PBE gives La4Pb3 in I-43d a calculated density of 7.96 g/cm3, an energy above the convex hull of competing phases of -18 meV per atom, a cohesive energy of 4.31 eV atom⁻¹ and a DOS at EF of 0.10 per eV per atom.
r2SCAN predicts that K2OsNbO6 in P4/mmm has a largest local moment of 1.03 μ_B, a magnetic polarization J of 0.00 T and an energy gain of the FM state over the most stable alternative spin configuration of -276.8 meV per magnetic atom.